DFT results

[r²SCAN+rVV10] glassy SiN (atomic ratio Si:N = 79:21, mass density 2.633 g cm⁻³) (remark: a learned potential made the glass): Young's modulus = 144.586 GPa, mean coordination = 3.804, mean bond length = 2.148 Å, formation energy = -0.138 eV/atom, pressure = 2.620 GPa
[r²SCAN+rVV10] amorphous C43Si36H21 at 2.476 g/cm³ (remark: a learned potential made the glass): Young's modulus = 221.508 GPa, mean bond length = 1.890 Å, formation energy = 0.088 eV/atom, pressure = -3.871 GPa
[r²SCAN+rVV10] glassy Si0.167C0.833:H (22 at.% H, mass density 2.106 g cm⁻³) (remark: a learned potential made the glass): Young's modulus = 161.765 GPa, mean coordination = 3.348, mean bond length = 1.623 Å, formation energy = 0.317 eV/atom, pressure = 1.097 GPa
[r²SCAN+rVV10] amorphous Si74C15N11 at 2.215 g/cm³ (remark: a learned potential made the glass): Young's modulus = 116.040 GPa, mean bond length = 2.148 Å, formation energy = 0.113 eV/atom, pressure = -5.778 GPa
[r²SCAN+rVV10] glassy Si0.716C0.284:H (19 at.% H, mass density 2.174 g cm⁻³) (remark: a learned potential made the glass): Young's modulus = 109.788 GPa, mean bond length = 2.113 Å, formation energy = 0.199 eV/atom, pressure = -3.114 GPa
[r²SCAN+rVV10] amorphous C93H7 at 2.375 g/cm³ (remark: a learned potential made the glass): Young's modulus = 313.551 GPa, mean coordination = 3.215, mean bond length = 1.454 Å, formation energy = 0.532 eV/atom, pressure = 2.309 GPa
[r²SCAN+rVV10] glassy SiN (atomic ratio Si:N = 56:44, mass density 2.384 g cm⁻³) (remark: a learned potential made the glass): Young's modulus = 161.579 GPa, mean coordination = 3.510, mean bond length = 1.920 Å, formation energy = -0.677 eV/atom, pressure = -4.959 GPa
[r²SCAN+rVV10] glassy SiCN (atomic ratio Si:C:N = 60:22:18, mass density 2.381 g cm⁻³) (remark: a learned potential made the glass): Young's modulus = 149.625 GPa, mean bond length = 1.994 Å, formation energy = -0.069 eV/atom, pressure = -6.263 GPa
[r²SCAN+rVV10] glassy Si0.875C0.125:H (28 at.% H, mass density 2.246 g cm⁻³) (remark: a learned potential made the glass): Young's modulus = 98.149 GPa, mean coordination = 4.021, mean bond length = 2.278 Å, formation energy = 0.179 eV/atom, pressure = 4.230 GPa
[r²SCAN+rVV10] glassy C:H (5 at.% H, mass density 3.186 g cm⁻³) (remark: a learned potential made the glass): Young's modulus = 782.107 GPa, mean coordination = 3.791, mean bond length = 1.525 Å, formation energy = 0.549 eV/atom, pressure = 11.832 GPa
[r²SCAN+rVV10] glassy SiCN (atomic ratio Si:C:N = 74:20:6, mass density 2.515 g cm⁻³) (remark: a learned potential made the glass): Young's modulus = 158.355 GPa, mean bond length = 2.131 Å, formation energy = 0.129 eV/atom, pressure = -2.778 GPa
[r²SCAN+rVV10] glassy Si0.641C0.359:H (8 at.% H, mass density 2.323 g cm⁻³) (remark: a learned potential made the glass): Young's modulus = 145.149 GPa, mean bond length = 2.041 Å, formation energy = 0.245 eV/atom, pressure = -4.264 GPa